[HSEsol] α-Al2O3 (space group R-3c), Zn on Al's site, in its lowest form at each charge (remark: the supercell may bias an open shell's anisotropy; not checked against measurements): minimum principal component of the elastic dipole tensor for q = 0 (positive = expansive) = 4.7 eV, intermediate principal elastic dipole component, charge 0 (sign convention: positive = expansive) = 5.2 eV, P_1 in the 0 charge state (elastic dipole principal values ordered P_1 ≥ P_2 ≥ P_3, positive for dilatation of the crystal) = 9.7 eV
[LAK on r2SCAN geometries] a-In–Ga–Zn–O with cation ratio In:Ga:Zn = 1:3:6, O atom (neighbours Ga at 1.82 Å (which has 4 O), Ga at 1.88 Å (3 O), Zn at 1.94 Å (4 O); 2.79 Å from the defect) at an O vacancy holding one H (charge +1; as H on metal; the missing O was bonded to 2 Ga and 2 Zn; nearest metals Ga at 1.8 Å, Ga at 2.3 Å, Zn at 2.3 Å, Zn at 2.5 Å and Zn at 3.2 Å) (remark: such values missed their lab check; a learned potential made the glass): ¹⁷O quadrupolar coupling constant C_Q = 4.77 MHz, quadrupolar asymmetry parameter η_Q = 0.65
[DFT (r2SCAN)] an O vacancy near the interface of SiO2 on the polar faces of GaN, 1.4 Å into the amorphous SiO2 from interface 2, the N face, (000-1), of GaN against SiO2, at a site bonded to 2 Si (remark: one site in one model; one charge is only metastable; includes a wider rearrangement of the stack; not converged with the cell's size; the same calculation in HSE06 missed its lab check): thermodynamic charge transition level ε(+2/+1) referenced to the GaN valence band maximum = 3.08 eV
[ωB97M-V//r2SCAN+rVV10] amorphous Si3N4 with 4.3×10¹⁴ cm⁻² NH2 and 4.3×10¹⁴ cm⁻² NH, reaction N-H* + Mo(PhEt)2 → N-Mo(PhEt)(PhEt·H)* (Mo(PhEt)2 = bis(ethylbenzene)molybdenum), 1.16 nm² cell (remark: not checked against measurements; a structure isn't fully relaxed; its edge-sharing tetrahedra may be unusually reactive; one patch of a glass that a learned potential made; the slab has a lower form): annealed-surface reaction energy, separated reactants to adsorbed products = 0.16 eV
[DFT-LDA] Ca-alloyed RP Sr4Ti3O10 (4 Sr → Ca per 2 f.u.), lowest arrangement found, stress-free, space group Aea2, the ideal Ruddlesden-Popper cell's axes a ≤ b, single domain at 0 K and fixed strain (remark: the same calculation in r2SCAN+rVV10 missed its lab check; the Ruddlesden-Popper cell can't hold tilts that may lower it; the cell is polar, so this may be a frozen ferroelectric's response): directionally averaged static relative permittivity ε_r = 71.9, a-axis static dielectric constant = 90.5, static relative permittivity along the b axis = 90.5, c-axis static dielectric constant = 34.6
[HSE06 on r2SCAN+rVV10 geometries] 12-formula-unit anatase TiO2 cell containing 2 Er_Ti and 1 oxygen vacancy (V_O), lowest arrangement found, stress-free, space group P1 (remark: not checked against measurements; 4f levels left out): calculated band gap E_g = 4.29 eV
[r2SCAN+rVV10//rev-vdW-DF2] reaction Ta(N(CH3)2)N* → Ta(N(CH3)2)* + N* on N-terminated ε-TaN(10-11) (remark: the same calculation in rev-vdW-DF2 missed its lab check; the saddle has no imaginary mode on a rigid slab): activation barrier relative to the adsorbed reactant = 1.56 eV
[DFT (r2SCAN)] elemental silicon (Si), substitutional C adjacent to the H interstitial, net spin 0 μB at charge +1 and 1 μB at charge 0 (remark: one charge would lose its carrier to a band; such values missed their lab check): reorganisation energy λ for q = +1, starting at the q = 0 equilibrium geometry = 0.08 eV, Huang–Rhys factor in charge state +1, starting from the geometry of charge state 0 = 2.8, effective mode energy in charge state +1, one-dimensional +1/0 configuration coordinate = 29 meV, reorganisation energy λ for q = 0, starting at the q = +1 equilibrium geometry = 0.07 eV, Huang–Rhys factor in charge state 0, starting from the geometry of charge state +1 = 2.6, effective mode energy in charge state 0, one-dimensional +1/0 configuration coordinate = 27 meV
[DFT (r2SCAN)] carborundum (SiC) (space group P6_3mc), 4H polytype, in compression along [2-1-10], other stresses relaxed: compressive true stress σ_true at 12% compressive strain = 83.1 GPa, compressive true stress σ_true at 14% compressive strain = 102.7 GPa, compressive true stress σ_true at 16% compressive strain = 124.4 GPa
[DFT (r2SCAN)] TiN (space group Fm-3m), Na migration by the vacancy mechanism, on Ti's site, paired with a vacancy of Ti (remark: this method missed its lab check): activation energy of diffusion at a fixed vacancy concentration = 3.80 eV
[PBEsol on rescaled r2SCAN geometries] titanium disilicide (TiSi2) (space group Cmcm), unsupported nanowire of diameter 0.55 nm with its axis along [100], made, 6 atoms per repeat, as Ti2Si4: electronic density of states at the Fermi energy, N(E_F) = 0.657 states/(eV atom)
[ωB97M-V//ωB97X-D3(BJ)] gas-phase dissociative ionization e⁻ + GaBr3(thf) → GaBr3⁺ + THF + 2 e⁻, thf: tetrahydrofuran (remark: not checked against measurements): 0 K thermochemical limit for the reaction = 11.54 eV
[B2GP-PLYP-D3(BJ)//ωB97X-D3(BJ)] appearance of F⁺ from gaseous VO2F under electron impact (co-products: VO2 + 2 e⁻) (remark: not checked against measurements): 0 K thermochemical limit for the reaction = 23.47 eV
[HSE06 on r2SCAN geometries] Al_i in amorphous SiO2, charge +3, Fermi level at mid-gap, mean over cells' lowest sites (remark: not checked against measurements; a learned potential made the glass): solution energy relative to a free Al atom = -0.39 eV
[DFT (r2SCAN)] a-In–Ga–Zn–O with cation ratio In:Ga:Zn = 5:1:3, In atom (with a share of the trapped electrons; neighbours O at 2.11, 2.16, 2.20 and 2.42 Å; nearest metal In at 2.92 Å; 1.77 Å from the defect) at an O vacancy (charge 0; the missing O was bonded to 3 In and 1 Zn; nearest metals In at 1.7 Å, In at 1.8 Å, In at 2.7 Å, Zn at 2.7 Å and In at 3.6 Å) (remark: such values missed their lab check, which had only other elements; a learned potential made the glass; the sign means little, as η is near 1): ¹¹⁵In NMR quadrupolar coupling parameter C_Q = 188 MHz, quadrupolar asymmetry parameter η_Q = 0.90
[LAK + Boltzmann transport with a constant mean free path] Mg-Au compound Mg2Au (space group Pnma), r2SCAN structure, axes b < a < c (remark: the same calculation in r2SCAN missed its lab check): Hall carrier density at 295 K from the absolute value of the average Hall coefficient = 16.7 ×10²² cm⁻³, Hall mobility per nm of mean free path at 295 K = 0.347 cm² V⁻¹ s⁻¹
[PBEsol (partly with r2SCAN force constants) + T-matrix and Boltzmann transport] alpha-Ga2O3 (space group R-3c), Sb on Ga's site, neutral, 1e20 defects/cm³, averaged over directions (remark: the same calculation in r2SCAN missed its lab check): κ_ph at T = 200 K = 20.5 W/m-K, κ_ph at T = 400 K = 9.71 W/m-K, κ_ph at T = 600 K = 6.57 W/m-K
[r2SCAN+rVV10] wurtzite Al0.67Sc0.33N(0001) thin-film capacitor with its top and bottom Al(111) electrodes shorted together, 8 cation planes thick, ordered alloy with zigzag chains of the rarer cation, fcc Al strained to fit the film, abrupt single-domain model, with 1/3 N removed for each outermost cation at its top interface, polarized away from the top interface, planes counted from the interface that the polarization points away from (remark: not checked against measurements): g(E_F) for cation layer 7 = 0.0090 per eV per cation, g(E_F) for cation layer 8 = 0.064 per eV per cation
[r2SCAN-D4//rev-vdW-DF2] sublimation Ga3(CH4N)3H6(s) → Ga3(CH4N)3H6(g) (CH4N has SMILES C[NH-]), molecular crystal, space group Pna21, 4 formula units per primitive cell (remark: the same calculation in rev-vdW-DF2 missed its lab check on differences between like compounds): static-lattice sublimation energy = 101.0 kJ/mol, enthalpy of sublimation at 298 K, estimated as the static sublimation energy minus 2RT = 96.0 kJ/mol, van der Waals (D4) contribution to the static-lattice sublimation energy = 53.2 kJ/mol
[HISS] V_O defect in the interface region of Al2O3 on GaN(0001), 1.1 Å into the amorphous Al2O3 from interface 2, the N face, (000-1), of GaN against Al2O3, total charge 0, reaction: among the atoms of the O vacancy + H2, a step that breaks O-Al, Al-O, Al-Al, Al-H and O-H and forms Al-O, Al-H, Al-H, Al-O, Al-H, Al-O and Al-H (remark: one path at one site in one model; the start differs between HSE06 and r2SCAN; not checked against measurements): energy difference between final and initial states, E_f − E_i = -1.82 eV
[LAK with a full core hole on r2SCAN geometries] amorphous InGaZnO4, O atom (of a hydroxyl; neighbours Zn at 1.94 Å (which has 4 O), In at 2.15 Å (5 O), In at 2.30 Å (5 O); H at 1.016 Å; 1.02 Å from the defect) at interstitial H (charge +1; as a hydroxyl; nearest metals In at 2.5 Å, Ga at 2.5 Å, Zn at 2.5 Å, In at 2.5 Å and In at 3.0 Å), 1 eV broadening, energy scale calibrated to ZnO's measured peak (remark: such values missed their lab check; a learned potential made the glass): X-ray absorption onset E_onset at the O K edge (0.25 Mb criterion) = 533.45 eV, center of gravity of the O K-edge absorption from 528 to 548 eV = 539.66 eV, position of the 1st of 2 absorption peaks at the O K edge = 536.5 eV, O K-edge absorption peak energy (2nd of 2 peaks) = 540.0 eV
[PBE0-D3(BJ)] gas-phase reaction [HfCl4]2 → 2 HfCl4 (remark: not checked against measurements): dissociation enthalpy ΔH at 298 K = 33.8 kJ/mol, ΔrS(298 K, 1 bar) = 153 J/(mol K)
[ωB97M-V/SMD//B3LYP-D4] the aqueous reaction H2O + SiF(OH)(SiH3)2 → SiF(OH)2(SiH3) + SiH4, undissociated molecules at 1 mol/L in pure water, no explicit solvent (remark: checked against only a few measurements): ΔG_rxn at 25 °C = -129.8 kJ/mol, ΔE_rxn (electronic) = -114.5 kJ/mol
[PBEsol ΔSCF on r2SCAN geometries] germanium (Ge), substitutional B adjacent to substitutional Sn, at the measured lattice, charge -1, atom: B with 3 Ge at 2.12 Å and 1 Sn at 2.30 Å, part of the defect (remark: such values missed their lab check, which had only other elements; one k-point can split like atoms by about 0.3 eV): B 1s core-level binding energy shift relative to substitutional B on the Ge site in charge state -1 = -0.15 eV
[rev-vdW-DF2] the reaction CH3CH(CH3)NCCH2* → CH3C(CH3)NCCH2* + H* on Si-terminated NiSi2(111): C-H bond length in the transition state (breaking bond) = 1.66 angstrom, magnitude of the TS imaginary frequency with the slab atoms held fixed = 705 cm-1, Q_ads^TS (Bader, net) = -2.09 e, zero-point energy contribution to the forward activation barrier = -0.18 eV
[PBE0-D3(BJ)] gas-phase reaction NiI2 + H2 → NiHI + HI (remark: not checked against measurements; the saddle lies below the separated products; oxidative addition wasn't searched): ΔH‡ (298 K), one step, relative to separated reactants = 124.8 kJ/mol, entropy of activation at 298 K and 1 bar (elementary step, from separated reactants) = -70 J/(mol K)
[HSE06 on r2SCAN geometries] a-In–Ga–Zn–O with cation ratio In:Ga:Zn = 2:1:1, O atom (bonded to 2 In and 1 Ga; 3.79 Å from the defect) at an O vacancy holding one H (charge +1; as H on metal; the missing O was bonded to 4 In; nearest metals In at 2.0 Å, In at 2.3 Å, In at 2.5 Å, In at 2.7 Å and In at 3.6 Å) (remark: such values missed their lab check; a learned potential made the glass): ¹⁷O quadrupolar coupling constant C_Q = 3.85 MHz
[r2SCAN+rVV10 on r2SCAN geometries] interstitial Ru atom in borosilicate glass with a B:Si ratio of 4:15, mean over cells' lowest sites (remark: not checked against measurements; the glass is a bond-switching model; inside a band): (+3/+2) charge transition level above the VBM = -0.95 eV
[HSE06 ΔSCF on r2SCAN geometries] amorphous Ga-Zn-O with Ga:Zn = 1:1, Zn atom (neighbours O at 1.81, 1.90 and 1.90 Å; nearest metal Zn at 2.92 Å; 2.35 Å from the defect) at an O vacancy (charge +2; the missing O was bonded to 1 Ga and 3 Zn; nearest metals Zn at 2.0 Å, Zn at 2.3 Å, Zn at 2.5 Å, Ga at 3.2 Å and Ga at 3.2 Å) (remark: not checked against measurements; a learned potential made the glass; includes a lasting rearrangement of the glass; without the cell's charged background, about 0.2 eV higher per unit of positive charge): ΔBE(Zn 2p) relative to the Zn mean in the defect-free film = 0.89 eV
[RPBE] Cl_Si at the (112)[1-10] symmetric tilt grain boundary in C11b WSi2, one solute atom per 0.82 nm² (remark: not checked against measurements; the solute relaxes over 1 Å off that site): energy of the solute at its most stable segregation site minus that on a substitutional site in bulk WSi2 = -2.02 eV
[ωB97M-V//ωB97X-D3(BJ)] gas-phase dissociation Rh(hfac) → Rh + hfac, hfac: hexafluoroacetylacetonato (remark: not checked against measurements; a ground state's spin is unsure; an atom's spin-orbit lowering may be too small): 0 K bond dissociation energy = 3.86 eV
[PBEsol ΔSCF on r2SCAN+rVV10 geometries] Mo(110)-(2×1) with 0.5 ML of O in threefold hollow sites, surface Mo atom (bonded to O and 10 Mo, and to As of the adsorbate; 1.1 Å below the adsorbate-free surface's top heavy atom) beside intact adsorbed AsH3, coverage 0.89 per nm² (remark: its lab check passed, but had no case like this; at best metastable, as a reacted form is lower): Fermi-referenced Mo 3d5/2 XPS binding energy calibrated to a single measured peak = 227.93 eV, Mo 3d5/2 binding energy shift relative to the substrate peak = 0.04 eV